Calculated properties

r2SCAN meta-GGA gives the potassium gold arsenide KAu<sub>2</sub>As<sub>4</sub> [I4/mmm, no. 139] a calculated density of 6.70 g/cm³, a cohesive energy of 2.87 eV/atom and a Fermi-level density of states of 0.25 per eV per atom.
r2SCAN meta-GGA predicts that the barium copper cadmium oxide BaCu<sub>4</sub>CdO<sub>4</sub> [C222<sub>1</sub>, no. 20] has a calculated density of 6.04 g/cm³, an energy above the lowest-energy combination of other phases of 40 meV atom⁻¹ and a cohesive energy of 4.11 eV/atom.
vdW-DF3-opt2 gives GeAs<sub>2</sub>Te<sub>4</sub> [R3m, no. 160] a calculated density of 6.24 g/cm³ and an energy above the lowest-energy combination of other phases of 2 meV atom⁻¹. In experiments on GeAs2Te4 (trigonal, R-3m), the density is 6.26 g/cm³ (X-ray density).
r2SCAN+D4 gives C<sub>2</sub>N<sub>2</sub>S<sub>3</sub> [Pnma, no. 62] a calculated density of 1.85 g/cm³ and an energy above the lowest-energy combination of other phases of 452 meV atom⁻¹.
GGA-PBE predicts that CrSeCl [Pmmn] has a calculated density of 3.61 g/cm³ and a cohesive energy of 3.54 eV/atom.
r2SCAN meta-GGA predicts that MnGe (manganese monogermanide) [P2<sub>1</sub>3, no. 198] has a calculated density of 7.40 g/cm³, a cohesive energy of 3.62 eV/atom and a Fermi-level density of states of 0.409 per eV per atom.
r2SCAN+U predicts that ZnFe2TcO6 [R3] has a calculated density of 5.87 g/cm³ and an energy above the lowest-energy combination of other phases of 32 meV atom⁻¹.
GGA-PBE gives LuY(BO3)2 [P21] a calculated density of 5.37 g/cm³, an energy above the lowest-energy combination of other phases of 24 meV atom⁻¹ and a cohesive energy of 7.02 eV/atom.
r2SCAN+D4 predicts that Hg<sub>3</sub>N<sub>2</sub> (mercury(II) nitride) [R-3m, no. 166] has a calculated density of 9.49 g/cm³.
r2SCAN meta-GGA gives the lithium silver sulfide LiAgS [Cmme, no. 67] a calculated density of 4.49 g/cm³, an energy above the lowest-energy combination of other phases of 19 meV atom⁻¹ and a cohesive energy of 3.27 eV/atom.
r2SCAN+rVV10 predicts that Ba2EuO3 [R-3m] has a calculated density of 7.04 g/cm³, an energy above the lowest-energy combination of other phases of 22 meV atom⁻¹, a cohesive energy of 5.47 eV/atom and a Fermi-level density of states of 0.46 per eV per atom.
r2SCAN meta-GGA gives the lithium cobalt hydride LiCoH<sub>3</sub> [Pm-3m, no. 221] a calculated density of 3.42 g/cm³, a cohesive energy of 2.90 eV/atom and a Fermi-level density of states of 0.06 per eV per atom.
r2SCAN meta-GGA gives TiVRe<sub>2</sub> intermetallic [Fm-3m, no. 225] a calculated density of 13.66 g/cm³, a cohesive energy of 6.56 eV/atom and a Fermi-level density of states of 0.50 per eV per atom.
r2SCAN+rVV10 predicts that 2H-lanthanum dibromide [P6<sub>3</sub>/mmc, no. 194] has a calculated density of 4.91 g/cm³ and a cohesive energy of 4.46 eV/atom.
r2SCAN+U predicts that the lithium iron molybdenum oxide Li<sub>3</sub>Fe<sub>5</sub>Mo<sub>2</sub>O<sub>10</sub> [P-1, no. 2] has a calculated density of 5.51 g/cm³ and an energy above the lowest-energy combination of other phases of 24 meV atom⁻¹.
HSEsol gives the potassium praseodymium sulfide KPrS<sub>2</sub> [R-3m, no. 166] a calculated density of 3.68 g/cm³ and an energy above the lowest-energy combination of other phases of -146 meV atom⁻¹.
r2SCAN meta-GGA predicts that the barium chromium ruthenium hydride BaCrRuH<sub>7</sub> [P4<sub>2</sub>/mmc, no. 131] has a calculated density of 4.42 g/cm³, an energy above the lowest-energy combination of other phases of 127 meV atom⁻¹, a cohesive energy of 3.01 eV/atom and a Fermi-level density of states of 0.12 per eV per atom.
r2SCAN+U gives CoTaO4 [I41md] (no spin) a calculated density of 8.19 g/cm³.
r2SCAN+rVV10 gives K2Te3 [Cmc21] a calculated density of 4.15 g/cm³, an energy above the lowest-energy combination of other phases of 12 meV atom⁻¹ and a cohesive energy of 2.72 eV/atom.
r2SCAN meta-GGA predicts that the manganese chloride Mn<sub>3</sub>Cl<sub>2</sub> [P-3m1, no. 164] has a calculated density of 3.86 g/cm³, an energy above the lowest-energy combination of other phases of 269 meV atom⁻¹, a cohesive energy of 3.16 eV/atom and a Fermi-level density of states of 0.28 per eV per atom.
r2SCAN+rVV10 predicts that ZnGe<sub>5</sub>As<sub>2</sub> [P-4m2, no. 115] has a calculated density of 5.34 g/cm³, an energy above the lowest-energy combination of other phases of 19 meV atom⁻¹ and a cohesive energy of 3.60 eV/atom.
r2SCAN meta-GGA gives tetragonal CsAuBr₃ perovskite [I4/mmm] a calculated density of 5.41 g/cm³, an energy above the lowest-energy combination of other phases of -46 meV atom⁻¹ and a cohesive energy of 2.66 eV/atom.
r2SCAN meta-GGA predicts that FeCoAl intermetallic [P-3m1, no. 164] has a calculated density of 6.68 g/cm³, an energy above the lowest-energy combination of other phases of 87 meV atom⁻¹, a cohesive energy of 4.61 eV/atom and a Fermi-level density of states of 0.58 per eV per atom.
r2SCAN meta-GGA gives layered α-lithium aluminate a calculated density of 3.43 g/cm³, an energy above the lowest-energy combination of other phases of -86 meV atom⁻¹ and a cohesive energy of 5.68 eV/atom. As measured, it has a density of 3.4 g/cm³ (α, theoretical density).
r2SCAN meta-GGA gives Ca2ReTcO6 [R-3] a calculated density of 6.52 g/cm³ and a cohesive energy of 5.86 eV/atom.
r2SCAN meta-GGA predicts that B2 MnRh has a calculated density of 9.38 g/cm³, a cohesive energy of 4.75 eV/atom and a Fermi-level density of states of 0.82 per eV per atom.
r2SCAN+rVV10 predicts that (H<sub>3</sub>O)<sub>2</sub>Sr(SO<sub>4</sub>)<sub>2</sub> [R-3, no. 148] has a calculated density of 2.90 g/cm³, an energy above the lowest-energy combination of other phases of 4 meV atom⁻¹ and a cohesive energy of 4.25 eV/atom.
r2SCAN+rVV10 gives Ca4SbAsO [I4mm] a calculated density of 3.69 g/cm³, an energy above the lowest-energy combination of other phases of 2 meV atom⁻¹ and a cohesive energy of 4.44 eV/atom.
r2SCAN+U predicts that Mn<sub>2</sub>GeO<sub>4</sub> (manganese orthogermanate) [Fddd, no. 70] has a calculated density of 4.88 g/cm³ and an energy above the lowest-energy combination of other phases of 18 meV atom⁻¹. Experimentally, Mn2GeO4 (δ, Sr2PbO4 type, Pbam) has a density of 5.68 g/cm³ (X-ray density).
r2SCAN+rVV10 predicts that the cesium gold iodide CsAuI<sub>4</sub> [P2<sub>1</sub>/c, no. 14] has a calculated density of 5.43 g/cm³, an energy above the lowest-energy combination of other phases of 17 meV atom⁻¹ and a cohesive energy of 2.40 eV/atom.
r2SCAN+rVV10 predicts that the sodium palladium sulfide Na<sub>2</sub>PdS<sub>2</sub> [Cmc2<sub>1</sub>, no. 36] has a calculated density of 3.67 g/cm³, an energy above the lowest-energy combination of other phases of -36 meV atom⁻¹ and a cohesive energy of 3.56 eV/atom.
r2SCAN+U predicts that Ni3TeO6 [P1] has a calculated density of 6.25 g/cm³ and an energy above the lowest-energy combination of other phases of 29 meV atom⁻¹.